low-density a-InGaZnO4 (ρ = 4.75 g/cm³), O atom (bonded to 3 Ga at 1.88 to 2.04 Å), quenched structure 7, no defects; LAK on r²SCAN geometries (remark: such values missed their lab check; a learned potential made the glass); C_Q(¹⁷O): 5.30 MHz